First-principles data

Formula	Space group	Method	Result
hexagonal Ti$_{3}$Ni$_{2}$Al$_{3}$	P$\bar{6}$2m, #189	r2SCAN meta-GGA	intraband plasma frequency 2.90 eV; root-mean-square Fermi velocity 2.49 ×10⁵ m/s; λ × ρ$_{0}$ 16.7 ×10⁻¹⁶ Ω m²; ħω_p,min 2.21 eV; ω$_{p}$,max 3.94 eV; electrical resistivity times electron mean free path (ρ·λ) for transport along the best axis 10.7 ×10⁻¹⁶ Ω m²
ScAu4Zn2Al	R-3m	r2SCAN meta-GGA	intraband plasma frequency 6.38 eV; root-mean-square Fermi velocity 8.77 ×10⁵ m/s; λ × ρ$_{0}$ 11.0 ×10⁻¹⁶ Ω m²; ħω_p,min 6.30 eV; ω$_{p}$,max 6.55 eV; electrical resistivity times electron mean free path (ρ·λ) for transport along the best axis 10.7 ×10⁻¹⁶ Ω m²
cubic PuRu$_{2}$	Fd$\bar{3}$m, #227	r2SCAN meta-GGA	intraband plasma frequency 3.61 eV; root-mean-square Fermi velocity 2.52 ×10⁵ m/s; λ × ρ$_{0}$ 13.1 ×10⁻¹⁶ Ω m²; transport spin polarization -49 %
monoclinic PdAu$_{8}$In$_{2}$	C2/m, #12	r2SCAN meta-GGA	intraband plasma frequency 6.96 eV; root-mean-square Fermi velocity 10.5 ×10⁵ m/s; λ × ρ$_{0}$ 11.1 ×10⁻¹⁶ Ω m²; ħω_p,min 6.33 eV; ω$_{p}$,max 7.57 eV; electrical resistivity times electron mean free path (ρ·λ) for transport along the best axis 9.54 ×10⁻¹⁶ Ω m²